crystal  symmetry  case  measured  theory  remark  result
Mg2CdZnO4  P4mm  (110) surface, 8.8 Å film  -  MACE-MPA-0 (machine-learned potential)  -  surface energy per unit area 0.54 J m-2
ordered Hf<sub>0.25</sub>Zr<sub>0.25</sub>Ti<sub>0.5</sub>O<sub>2</sub>  Pmmm  -  -  SevenNet-0+D3(BJ) (machine-learned potential)  -  V/N 11.7 Å^3/atom
BaZn2Ga2  P4/nmm  (100) surface, 6.8 Å film  -  PBE  -  mean nearest-neighbour (NN) spacing 2.783 Å; slab thickness between the outermost nuclei 4.781 Å; smallest interatomic separation 2.522 Å
alpha-magnesium dihydride  P4<sub>2</sub>/mnm  (100) facet, 11.2 Å film  -  HSE06  -  computed band gap 4.34 eV
rhombohedral boron nitride  -  sheet, 3 layers  BN (cubic, F-43m): electron affinity -0.3 eV  LDA  doubtful  conduction band minimum below the vacuum level 1.76 eV
Hg6 S1 Se2 Te3  P3m1  neutral Se vacancy (site 1 of 2), 36-atom cell  -  PBE0  -  computed width of the largest electronic gap close to E<sub>F</sub> 0.458 eV; computed HOMO-LUMO energy gap ΔE<sub>HL</sub> 0.458 eV
GaAl3As4  R3m  Cd substituting for Al (site 3 of 3), 1 in 12  -  LDA  doubtful  total spin magnetic moment of the cell 0.383 μB; max. atomic spin moment m<sub>s</sub> 0.037 μB
FeB-type TiSi  Pnma  -  -  PBE  -  V/N 14.9 Å^3/atom
rutile HfO2  P42/mnm  (001) surface, 4.8 Å film  -  PBE  -  ionisation energy 4.69 eV
indium aluminum gallium nitride (InAl<sub>4</sub>GaN<sub>6</sub>)  Cm  -  -  PBE  -  energy of mixing ΔE<sub>mix</sub> (reference states: InGa<sub>5</sub>N<sub>6</sub> and InAl<sub>5</sub>N<sub>6</sub>, both in space group Cm) -3.840 meV atom⁻¹
PbSi11  P3m1  As substituting for Si (site 5 of 11), 1 in 44  -  r2SCAN  -  substitution energy 0.46 eV
Ge1 Si1 Ti1  P2/c  (001) facet, 9.0 Å film  -  SevenNet-0 (machine-learned potential)  -  surface energy per unit area 0.94 J m-2
hafnium zirconium tantalum sulfide (HfZr<sub>2</sub>TaS<sub>8</sub>)  P2  sheet, 1 layer  -  r2SCAN+D3(BJ)  -  DOS near E<sub>F</sub> (about ±0.2 eV) 0.341 states/eV per atom
GaSe  P-6m2  sheet, 4 layers  GaSe (phase not stated): electron affinity 3.35 eV  HSE06@PBE  -  conduction band minimum below the vacuum level 3.77 eV
lead germanide (PbGe)  R-3m  (11-20) facet, 6.9 Å film  -  LDA  -  mean nearest-neighbour (NN) spacing 2.737 Å; slab thickness between the outermost nuclei 5.210 Å; smallest interatomic separation 2.449 Å
titanium vanadium silicide (TiVSi<sub>4</sub>)  F222  -  -  optB86b-vdW  doubtful: it includes the strain energy of another functional's geometry  ΔH<sub>f</sub> -0.50 eV atom⁻¹
calcium pernitride  I4/mmm  neutral H in an interstitial position, 24-atom cell, N-rich  -  PBE+D4  doubtful: it includes the strain energy of another functional's geometry  E<sub>form</sub> 0.84 eV
Hg1 Mg5 S1 Se3 Te2  Cm  -  -  PBEsol  -  V/N 28.1 Å^3/atom
magnesium cadmium zinc telluride (MgCdZnTe<sub>3</sub>)  P3m1  neutral interstitial Cd, 24-atom cell, from the pure elements  -  r2SCAN+D4  -  E<sub>form</sub> 2.28 eV
zinc germanium dinitride  R-3m  (10-10) facet, 4.3 Å film  -  r2SCAN  -  mean nearest-neighbour (NN) spacing 1.929 Å; slab thickness between the outermost nuclei 4.911 Å; smallest interatomic separation 1.870 Å
Mo2AsP  Pmn21  (100) surface, 8.3 Å film  -  LDA  -  DOS near E<sub>F</sub> (about ±0.2 eV) 0.778 states/eV per atom
indium aluminum antimonide (InAl<sub>2</sub>Sb<sub>3</sub>)  I-4m2  (100) facet, 8.9 Å film  -  HSE06  -  conduction band minimum below the vacuum level 3.80 eV
Sc2AlGaN4  Cm  -  -  PBE  -  directionally averaged hole effective mass (harmonic mean) 0.424 mₑ; Hill-averaged shear modulus G<sub>H</sub> 122.8 GPa; isotropic Young's modulus in the Voigt–Reuss–Hill (VRH) scheme 305.3 GPa; highest zone-center phonon frequency of the computed cell 669.6 cm⁻¹; energy of mixing ΔE<sub>mix</sub> (reference states: ScAlN<sub>2</sub> and ScGaN<sub>2</sub>, both in space group C2/m) 2.990 meV atom⁻¹; ν (Hill average) 0.243
ordered Ge<sub>0.5</sub>Si<sub>0.5</sub>O<sub>2</sub>  I-4  In-for-Si substitution, under +2.25% of biaxial strain in the (001) plane, 1 in 4  -  PBE  -  length of lattice vector a 5.161 Å; c 7.741 Å; average distance from the dopant site to its 4 nearest neighbors 2.035 Å